According to CCSD(T)//ωB97X-D3(BJ), the gas-phase ion-pair formation e⁻ + Si(nPr)F3 → Si(nPr)F2⁺ + F⁻ + e⁻ (remark: not checked against measurements) has a thermochemical threshold energy at 0 K of 10.94 eV.
At the CCSD(T)//ωB97X-D3(BJ) level, the gas-phase dissociative electron attachment e⁻ + Hf(vinyl)Cl3 → Hf(vinyl)Cl2 + Cl⁻ (remark: not checked against measurements) shows a thermochemical threshold energy at 0 K of 1.71 eV.
At the r2SCAN-D4//ωB97X-D3(BJ) level, the gas-phase dissociative electron attachment e⁻ + CHFBr → CFBr + H⁻ (remark: not checked against measurements) shows a thermochemical threshold energy at 0 K of 2.71 eV.
At the ωB97M-V//ωB97X-D3(BJ) level, the gas-phase ion-pair formation e⁻ + PtMe2 → PtMe⁻ + CH3⁺ + e⁻ (remark: not checked against measurements) shows a thermochemical threshold energy at 0 K of 11.06 eV.
According to r2SCAN-D4//ωB97X-D3(BJ), the gas-phase dissociative electron attachment e⁻ + WF5(NEtMe) → WF5⁻ + NEtMe (remark: not checked against measurements) has a thermochemical threshold energy at 0 K of 1.13 eV.
According to B2GP-PLYP-D3(BJ)//ωB97X-D3(BJ), the gas-phase dissociative ionization e⁻ + PhNHMe → C6H6N (SMILES [NH]c1ccccc1) + CH3⁺ + 2 e⁻ (parent molecule: N-methylaniline) (remark: this method's mean absolute error is over its lab check's limit; spin-contaminated) has a thermochemical threshold energy at 0 K of 12.97 eV.
At the B2GP-PLYP-D3(BJ)//ωB97X-D3(BJ) level, the gas-phase EI fragmentation pathway SO₂F₂ + e⁻ → SO₂F + F⁺ + 2e⁻ (remark: not checked against measurements) shows a thermochemical threshold energy at 0 K of 21.75 eV.
At the B2GP-PLYP-D3(BJ)//ωB97X-D3(BJ) level, AlH(NH₃)⁺ formation from gas-phase AlH₂(NH₃) (e⁻ + AlH₂(NH₃) → AlH(NH₃)⁺ + H + 2e⁻) (remark: not checked against measurements) shows a thermochemical threshold energy at 0 K of 8.91 eV.
At the CCSD(T)//ωB97X-D3(BJ) level, the gas-phase dissociative ionization e⁻ + GeH2(NHMe2) → GeH(NHMe2) + H⁺ + 2 e⁻ (remark: not checked against measurements) shows a thermochemical threshold energy at 0 K of 16.66 eV.
According to PBE0-D3(BJ)//ωB97X-D3(BJ), the gas-phase dissociative electron attachment e⁻ + PbMe4 → PbMe3 + CH3⁻ (remark: not checked against measurements) has a thermochemical threshold energy at 0 K of 2.44 eV.
At the r2SCAN-D4//ωB97X-D3(BJ) level, the gas-phase dissociative electron attachment e⁻ + SiI(OMe)2 → SiI(OMe)⁻ + OCH3 (remark: not checked against measurements) shows a thermochemical threshold energy at 0 K of 2.02 eV.
According to B2GP-PLYP-D3(BJ)//ωB97X-D3(BJ), the gas-phase dissociative ionization e⁻ + Si(allyl)Cl3 → SiCl3⁺ + allyl + 2 e⁻ (remark: not checked against measurements) has a thermochemical threshold energy at 0 K of 11.12 eV.